Simulation summary

* a free-standing (100) film of 6 cation layers cut from non-polar orthorhombic (Pbcn) Hf0.5Zr0.5O2, indexed on a 4.9 × 5.7 × 5.2 Å cell, Hf and Zr in alternate planes, at +1.5% biaxial strain, bare: r²SCAN+rVV10 (remark: not checked against measurements) in-plane stress along the cell's 5.29 Å edge (of the equally strained bulk crystal, positive if tensile) 2.75 GPa, in-plane stress perpendicular to the cell's 5.29 Å edge (of the equally strained bulk crystal, positive if tensile) 1.76 GPa, in-plane shear stress magnitude along the cell's 5.29 Å edge (of the equally strained bulk crystal) 0.00 GPa, surface stress along the cell's 5.29 Å edge (positive if tensile) -4.10 N/m, surface stress perpendicular to the cell's 5.29 Å edge (positive if tensile) -1.15 N/m, magnitude of the shear surface stress along the cell's 5.29 Å edge 0.10 N/m